Relaxed structures from a DFT study of these cases:
- the sublimation Zr2(C12H22N2Si2)2(NMe2)4(s) → Zr2(C12H22N2Si2)2(NMe2)4(g); molecular crystal
- the sublimation 1/2 Zr2(C12H22N2Si2)2(NMe2)4(s) → ZrC16H34N4Si2(g); molecular crystal
- solid Zr2(C12H22N2Si2)2(NMe2)4; molecular crystal
- gaseous Zr2(C12H22N2Si2)2(NMe2)4
- gaseous ZrC16H34N4Si2, the monomer of Zr2(C12H22N2Si2)2(NMe2)4

They can include metastable forms, forms that only their symmetry keeps from distorting, and reference structures, such as a clean host or a free molecule. Many lattices were held, and may come from another functional.

The crystal (ZrC16H34N4Si2), relaxed in rev-vdW-DF2 with the lattice free:
{"group": "C2/c", "cell": {"a": 25.406, "b": 10.118, "c": 18.49, "beta": 116.79}, "sites": [["C", "8f", 0.0351, 0.2488, 0.5288], ["C", "8f", 0.0424, 0.4565, 0.87], ["C", "8f", 0.0426, 0.1119, 0.6381], ["C", "8f", 0.0547, 0.1537, 0.358], ["C", "8f", 0.0954, 0.4161, 0.0929], ["C", "8f", 0.1022, 0.4509, 0.1694], ["C", "8f", 0.1054, 0.2855, 0.0748], ["C", "8f", 0.1158, 0.2374, 0.8529], ["C", "8f", 0.1174, 0.3552, 0.2303], ["C", "8f", 0.1232, 0.1884, 0.1386], ["C", "8f", 0.1272, 0.2252, 0.2144], ["C", "8f", 0.1523, 0.0706, 0.4369], ["C", "8f", 0.1749, 0.4512, 0.9839], ["C", "8f", 0.2031, 0.1832, 0.636], ["C", "8f", 0.2293, 0.0259, 0.7872], ["C", "8f", 0.2412, 0.4007, 0.84], ["H", "8f", 0.0029, 0.3987, 0.831], ["H", "8f", 0.0091, 0.1597, 0.3504], ["H", "8f", 0.0134, 0.3242, 0.5496], ["H", "8f", 0.0167, 0.1819, 0.6556], ["H", "8f", 0.0173, 0.2601, 0.4627], ["H", "8f", 0.0299, 0.4782, 0.4074], ["H", "8f", 0.0384, 0.0119, 0.6587], ["H", "8f", 0.0526, 0.4802, 0.3293], ["H", "8f", 0.0528, 0.1164, 0.3005], ["H", "8f", 0.0718, 0.2563, 0.3663], ["H", "8f", 0.0817, 0.491, 0.0453], ["H", "8f", 0.0818, 0.1594, 0.8298], ["H", "8f", 0.0829, 0.2707, 0.5571], ["H", "8f", 0.0898, 0.1386, 0.6726], ["H", "8f", 0.0947, 0.4467, 0.6813], ["H", "8f", 0.1117, 0.298, 0.801], ["H", "8f", 0.1217, 0.3816, 0.29], ["H", "8f", 0.139, 0.1496, 0.2614], ["H", "8f", 0.1544, 0.0348, 0.3817], ["H", "8f", 0.1594, 0.1895, 0.8783], ["H", "8f", 0.171, 0.4815, 0.5281], ["H", "8f", 0.1719, 0.1712, 0.45], ["H", "8f", 0.1759, 0.1933, 0.5702], ["H", "8f", 0.1806, 0.0051, 0.4872], ["H", "8f", 0.1825, 0.488, 0.4399], ["H", "8f", 0.1863, 0.2538, 0.6662], ["H", "8f", 0.1956, 0.4373, 0.807], ["H", "8f", 0.1977, 0.0843, 0.7997], ["H", "8f", 0.2144, 0.3896, 0.0172], ["H", "8f", 0.2277, 0.4226, 0.1847], ["H", "8f", 0.2355, 0.0703, 0.3177], ["H", "8f", 0.2429, 0.3009, 0.8172], ["H", "8f", 0.2481, 0.1096, 0.0955], ["H", "8f", 0.2484, 0.2138, 0.6503], ["N", "8f", 0.0239, 0.1148, 0.5501], ["N", "8f", 0.0918, 0.0709, 0.4262], ["N", "8f", 0.0979, 0.2417, 0.9992], ["N", "8f", 0.1352, 0.0598, 0.1206], ["Si", "8f", 0.1072, 0.345, 0.9298], ["Si", "8f", 0.2051, 0.0107, 0.6753], ["Zr", "8f", 0.0699, 0.0407, 0.0016]]}

A free molecule (32 C, 68 H, 8 N, 4 Si and 2 Zr atoms), relaxed in rev-vdW-DF2:
114
pbc="F F F"
H 5.535 -2.24 0.249
H 5.478 -1.278 2.557
H -5.535 2.24 -0.249
H -5.478 1.278 -2.557
H 4.233 -1.156 -1.568
H 4.073 0.69 3.047
H -4.233 1.156 1.568
H -4.073 -0.69 -3.047
H 0.419 4.515 -2.335
H 1.755 4.097 -1.22
H 0.459 5.195 -0.683
H -1.791 4.251 -0.164
H -2.099 2.523 -0.497
H -1.849 3.652 -1.847
H -0.419 -4.515 2.335
H -1.755 -4.097 1.22
H -0.459 -5.195 0.683
H 1.791 -4.251 0.164
H 2.099 -2.523 0.497
H 1.849 -3.652 1.847
H 0.178 -0.932 3.187
H 1.354 0.411 3.062
H 1.576 -1.045 2.074
H -0.178 0.932 -3.187
H -1.576 1.045 -2.074
H -1.354 -0.411 -3.062
H 3.967 4.08 -1.738
H 5.186 3.672 -2.971
H 5.274 2.941 -1.349
H 5.551 0.308 -2.967
H 5.091 1.084 -4.499
H 4.172 -0.32 -3.91
H 2.676 3 -4.707
H 1.389 2.871 -3.488
H 1.817 1.461 -4.484
H 4.775 4.68 2.971
H 5.28 3.043 2.486
H 4.779 4.216 1.248
H 1.946 5.263 1.132
H 1.617 5.417 2.872
H 0.589 4.371 1.861
H 1.385 2.508 4.351
H 2.664 3.63 4.86
H 3.054 1.928 4.542
H -3.967 -4.08 1.738
H -5.186 -3.672 2.971
H -5.274 -2.941 1.349
H -5.551 -0.308 2.967
H -5.091 -1.084 4.499
H -4.172 0.32 3.91
H -2.676 -3 4.707
H -1.389 -2.871 3.488
H -1.817 -1.461 4.484
H -4.775 -4.68 -2.971
H -5.28 -3.043 -2.486
H -4.779 -4.216 -1.248
H -1.946 -5.263 -1.132
H -1.617 -5.417 -2.872
H -0.589 -4.371 -1.861
H -1.385 -2.508 -4.351
H -2.664 -3.63 -4.86
H -3.054 -1.928 -4.542
H -0.293 2.029 2.577
H -1.552 0.764 2.769
H -1.523 1.739 1.3
H 0.293 -2.029 -2.577
H 1.523 -1.739 -1.3
H 1.552 -0.764 -2.769
C 4.94 -1.349 0.46
C 4.904 -0.812 1.753
C -4.94 1.349 -0.46
C -4.904 0.812 -1.753
C 4.211 -0.742 -0.558
C 4.12 0.304 2.027
C -4.211 0.742 0.558
C -4.12 -0.304 -2.027
N -0.086 3.141 -0.783
N 0.086 -3.141 0.783
N 2.73 1.102 -1.329
N 2.499 2.022 1.225
N -2.73 -1.102 1.329
N -2.499 -2.022 -1.225
C 0.669 4.285 -1.279
C -1.513 3.399 -0.82
C -0.669 -4.285 1.279
C 1.513 -3.399 0.82
C 0.818 -0.365 2.485
C -0.818 0.365 -2.485
C 4.582 3.262 -2.145
C 4.693 0.598 -3.593
C 2.229 2.333 -3.951
C 4.569 3.855 2.269
C 1.625 4.709 2.027
C 2.443 2.776 4.197
C -4.582 -3.262 2.145
C -4.693 -0.598 3.593
C -2.229 -2.333 3.951
C -4.569 -3.855 -2.269
C -1.625 -4.709 -2.027
C -2.443 -2.776 -4.197
C 3.45 0.422 -0.323
C 3.365 0.945 1.019
C -3.45 -0.422 0.323
C -3.365 -0.945 -1.019
N 0.013 0.254 1.415
N -0.013 -0.254 -1.415
Si 3.538 1.798 -2.711
Si 2.784 3.278 2.406
Si -3.538 -1.798 2.711
Si -2.784 -3.278 -2.406
C -0.874 1.25 2.043
C 0.874 -1.25 -2.043
Zr 0.995 1.485 -0.212
Zr -0.995 -1.485 0.212

A free molecule (32 C, 68 H, 8 N, 4 Si and 2 Zr atoms), relaxed in rev-vdW-DF2:
114
pbc="F F F"
H 3.837 4.883 0.761
H 5.504 3.051 1.12
H -2.392 -5.712 -1.556
H -4.54 -4.429 -1.507
H 1.443 4.476 1.248
H 4.765 0.856 1.961
H -0.272 -4.547 -2.076
H -4.537 -1.998 -1.953
H -1.988 -0.188 4.859
H -0.372 0.545 4.623
H -0.516 -1.081 5.334
H -1.438 -2.752 2.214
H -2.594 -2.188 3.446
H -1.07 -2.977 3.944
H 1.681 1.958 -4.223
H 0.127 1.136 -4.541
H 0.148 2.877 -4.148
H 1.022 2.301 -0.587
H 2.196 2.673 -1.865
H 0.65 3.57 -1.778
H 2.615 -1.153 -1.352
H 3.086 -0.892 0.355
H 2.563 0.487 -0.632
H -3.129 -0.059 1.549
H -2.41 -1.411 0.627
H -3.473 -0.258 -0.198
H 0.481 2.963 5.346
H -0.264 4.581 5.276
H 1.286 4.274 4.453
H -0.17 5.606 2.098
H -1.837 5.444 2.68
H -1.364 4.691 1.141
H -2.362 2.393 4.651
H -2.359 1.499 3.12
H -3.101 3.108 3.204
H 4.629 -0.625 5.582
H 4.701 0.825 4.551
H 3.282 0.543 5.581
H 1.43 -1.836 5.118
H 2.742 -2.997 4.824
H 1.47 -2.77 3.603
H 4.011 -2.543 1.84
H 5.066 -2.499 3.266
H 5.192 -1.23 2.031
H 1.835 -4.707 -2.641
H 3.084 -4.142 -3.767
H 2.929 -3.386 -2.168
H 2.59 -0.455 -3.6
H 3.157 -1.529 -4.898
H 1.723 -0.513 -5.152
H -0.36 -2.623 -5.734
H 1.026 -3.719 -5.982
H -0.315 -4.199 -4.913
H -4.783 -0.072 -5.583
H -4.459 -1.589 -4.709
H -3.149 -0.787 -5.603
H -2.136 1.94 -4.785
H -3.675 2.7 -4.323
H -2.357 2.569 -3.135
H -4.936 1.343 -1.556
H -5.836 1.329 -3.087
H -5.676 -0.164 -2.142
H 1.469 -2.527 1.186
H 1.094 -2.878 -0.531
H -0.223 -2.473 0.569
H -2.742 1.902 -0.827
H -1.186 2.556 -0.218
H -2.533 2.262 0.902
C 3.518 3.913 1.146
C 4.448 2.889 1.346
C -2.4 -4.641 -1.769
C -3.601 -3.923 -1.741
C 2.174 3.686 1.431
C 4.029 1.651 1.827
C -1.208 -3.985 -2.063
C -3.599 -2.556 -1.999
N -0.854 -0.99 3.237
N 0.487 1.573 -2.508
N 0.375 2.182 2.258
N 2.187 0.171 2.623
N -0.01 -1.893 -2.687
N -2.335 -0.484 -2.564
C -0.94 -0.4 4.57
C -1.514 -2.28 3.204
C 0.617 1.9 -3.917
C 1.112 2.567 -1.654
C 2.381 -0.58 -0.435
C -2.687 -0.346 0.575
C 0.305 3.836 4.697
C -1.02 4.911 2.164
C -2.253 2.503 3.56
C 4.031 0.046 4.943
C 2.094 -2.245 4.344
C 4.481 -1.869 2.575
C 2.355 -3.809 -3.008
C 2.256 -1.124 -4.409
C 0.304 -3.349 -5.236
C -4.037 -0.608 -4.975
C -2.862 2.048 -3.965
C -5.142 0.745 -2.458
C 1.727 2.453 1.942
C 2.678 1.394 2.144
C -1.177 -2.606 -2.359
C -2.411 -1.863 -2.315
N 0.987 -0.811 -0.016
N -1.523 0.496 0.235
Si -0.61 3.341 3.131
Si 3.179 -0.92 3.571
Si 1.187 -2.54 -3.786
Si -3.57 0.384 -3.446
C 0.829 -2.236 0.327
C -2.014 1.868 0.008
Zr 0.177 0.136 1.86
Zr -0.434 -0.068 -1.699

A free molecule (16 C, 34 H, 4 N, 2 Si and 1 Zr atoms), relaxed in rev-vdW-DF2:
57
pbc="F F F"
H 4.006 -2.683 -1.947
H 3.144 -4.02 -0.013
H 2.986 -0.485 -2.47
H 1.281 -3.156 1.352
H -1.923 3.668 0.363
H -0.739 2.526 1.063
H -2.355 2.688 1.795
H -4.326 1.709 0.593
H -4.053 0.939 -0.999
H -3.929 2.709 -0.83
H -1.564 -2.11 -3.769
H -0.798 -3.116 -2.505
H 0.002 -1.62 -3.058
H 1.731 3.018 1.043
H 3.104 3.78 0.199
H 3.207 2.081 0.724
H 4.091 1.572 -2.217
H 3.635 3.201 -2.761
H 2.925 1.775 -3.553
H 0.959 4.481 -2.06
H -0.354 3.504 -1.369
H 0.229 3.172 -3.016
H 0.669 -1.556 4.823
H 1.756 -2.026 3.495
H 1.474 -0.306 3.841
H -1.252 0.999 3.371
H -2.146 -0.297 4.199
H -2.557 0.135 2.522
H -2.206 -2.917 1.922
H -1.729 -3.186 3.616
H -0.687 -3.759 2.293
H -2.803 -2.943 -1.068
H -3.666 -1.896 -2.238
H -3.383 -1.33 -0.572
C 3.198 -2.294 -1.323
C 2.714 -3.042 -0.242
C 2.635 -1.057 -1.61
C 1.671 -2.552 0.531
N -2.296 1.605 -0.038
N 1.008 0.743 -1.11
N 0.022 -0.762 1.033
N -1.662 -1.302 -1.806
C -1.811 2.668 0.83
C -3.711 1.743 -0.33
C -0.977 -2.07 -2.83
C 2.531 2.845 0.305
C 3.251 2.182 -2.583
C 0.546 3.461 -2.001
C 0.992 -1.296 3.801
C -1.722 0.013 3.231
C -1.346 -2.937 2.612
C 1.613 -0.505 -0.812
C 1.099 -1.28 0.294
Si 1.836 2.264 -1.344
Si -0.479 -1.261 2.63
C -2.928 -1.894 -1.409
Zr -0.915 0.178 -0.596

A free molecule (16 C, 34 H, 4 N, 2 Si and 1 Zr atoms), relaxed in rev-vdW-DF2:
57
pbc="F F F"
H 3.852 -1.35 -3.22
H 3.97 -2.928 -1.281
H 2.165 0.47 -3.219
H 2.406 -2.683 0.609
H -2.709 2.925 1.225
H -1.11 2.168 1.48
H -2.447 1.817 2.604
H -4.313 0.332 1.829
H -4.275 -0.272 0.144
H -4.61 1.449 0.469
H -1.94 -2.386 -3.446
H -0.59 -3.142 -2.549
H -0.44 -1.463 -3.136
H 1.062 3.292 0.93
H 1.929 4.451 -0.111
H 2.586 2.815 0.15
H 2.757 2.748 -2.959
H 1.784 4.221 -3.162
H 1.266 2.707 -3.939
H -1.641 3.312 -0.83
H -1.45 3.264 -2.598
H -0.854 4.663 -1.674
H 3.146 -1.488 2.654
H 2.506 0.065 3.235
H 2.399 -1.385 4.266
H -0.495 0.512 3.641
H -0.713 -1.003 4.549
H -1.691 -0.69 3.095
H 0.305 -3.629 3.59
H 1.05 -3.848 1.991
H -0.684 -3.486 2.117
H -2.057 -3.609 -0.614
H -3.48 -2.846 -1.39
H -2.898 -2.255 0.188
C 3.179 -1.229 -2.368
C 3.243 -2.114 -1.284
C 2.243 -0.203 -2.364
C 2.368 -1.969 -0.216
N -2.583 0.858 0.706
N 0.401 1.037 -1.262
N 0.504 -0.751 0.889
N -1.689 -1.686 -1.455
C -2.2 1.99 1.537
C -4.004 0.577 0.791
C -1.142 -2.191 -2.701
C 1.655 3.39 0.007
C 1.727 3.127 -3.031
C -0.961 3.566 -1.657
C 2.329 -1.023 3.227
C -0.688 -0.567 3.537
C 0.305 -3.262 2.55
C 1.379 0.007 -1.269
C 1.429 -0.914 -0.157
Si 0.718 2.74 -1.49
Si 0.637 -1.405 2.502
C -2.565 -2.639 -0.796
Zr -1.07 -0.083 -0.334
